Simulation summary

Calculations on hexagonal Re2BC [P-6m2, hexagonal] with DFT-r2SCAN yield an E_f of -0.14 eV atom⁻¹.

Calculations on cubic BeCu3Mg2 [P4332, cubic] with DFT-r2SCAN yield an E_f of -0.13 eV atom⁻¹.

With DFT-r2SCAN, we obtain for orthorhombic ThMgN2 [Imma, orthorhombic] an E_f of -1.39 eV atom⁻¹.

Calculations on trigonal KHf12B16Bi7 [P3m1, trigonal] with r2SCAN+rVV10 yield an E_f of -0.77 eV atom⁻¹.

With HSEsol, we obtain for Cu16Zn8Sn8PTe7Se23Br [Cm] an E_f of -0.45 eV atom⁻¹.

Calculations on LaPd3Si2 [Imma] with DFT-r2SCAN yield an E_f of -0.83 eV atom⁻¹.

Calculations on hexagonal Rb2AlO4B [P-6, hexagonal] with DFT-r2SCAN yield an E_f of -2.51 eV atom⁻¹.

With DFT-HSE06, we obtain for monoclinic IrAl16Ga8In7O48 [P2, monoclinic] an E_f of -2.34 eV atom⁻¹.

With DFT-r2SCAN, we obtain for orthorhombic InPt2Pa [Amm2, orthorhombic] an E_f of -0.87 eV atom⁻¹.

With r2SCAN+rVV10, we obtain for trigonal C2H6BPO3 [P3, trigonal] an E_f of -0.99 eV atom⁻¹.

With r2SCAN+U, we obtain for orthorhombic ScFeSr2O5 [Ima2, orthorhombic] an E_f of -3.01 eV atom⁻¹.

Calculations on hexagonal TlLi2 [P6/mmm, hexagonal] with DFT-r2SCAN yield an E_f of -0.24 eV atom⁻¹.

Calculations on monoclinic NiSnO6H6 [P21, monoclinic] with r2SCAN+U yield an E_f of -1.32 eV atom⁻¹.

With r2SCAN+rVV10, we obtain for monoclinic CsTe4 [P21/c, monoclinic] an E_f of -0.48 eV atom⁻¹.

With DFT-r2SCAN, we obtain for orthorhombic Mo7Al5N14 [C2221, orthorhombic] an E_f of -0.94 eV atom⁻¹.

With HSEsol, we obtain for tetragonal Ga4BeLiSbAs4 [I-4, tetragonal] an E_f of -0.39 eV atom⁻¹.